| Crystal | Symmetry | System | Method | Remark | Result |
|---|---|---|---|---|---|
| BCa2Co2Si | Immm | -3% (100) biaxial strain, out-of-plane dimension fixed | HSE06 | - | calculated band gap 0.00 eV |
| Sb2SeY3 | C2/m | - | LDA | - | density of states within about 0.4 eV of the Fermi level 0.315 states/eV per atom |
| As3BiCd2Sn2 | C2 | - | PBEsol | - | formation energy -0.02 eV per atom |
| rhombohedral cadmium metastannate | - | - | PBEsol | - | formation energy -1.50 eV per atom |
| Ba2O6SrZn3 | C2 | - | SevenNet-l3i5 (machine-learned potential) | - | volume 16.9 Å³ per atom |
| TlNaTeBr4Cl2 | C2 | - | HSE12 | without LO-TO splitting | highest zone-center phonon frequency 253 cm⁻¹ |
| In3PSb2 | I-4m2 | - | r2SCAN | - | formation energy -0.24 eV per atom |
| SiSn | P-6m2 | +0.8% isotropic strain within the (0001) plane | B3PW91 | - | calculated smallest direct gap 0.955 eV; energy relative to the unstrained cell 1.508 meV/atom; mean in-plane stress, positive in tension 1.215 GPa |